Computed values

- monoclinic HfO2 (space group P2_1/c, monoclinic), defect pair of lutetium incorporated on the hafnium sublattice and tantalum incorporated on the hafnium sublattice (Lu_Hf–Ta_Hf), charge +1, spin 1/2, about C1 symmetry, nucleus: Lu with 7 O at 2.15 to 2.33 Å, part of the defect, 2.33 Å from the atom with the most spin: r²SCAN on HSE06 geometries (remark: the isotropic part lacks core polarization) isotropic ¹⁷⁵Lu hyperfine coupling a -14.8 MHz, axial ¹⁷⁵Lu hyperfine coupling b (A∥ = a + 2b) 0.48 MHz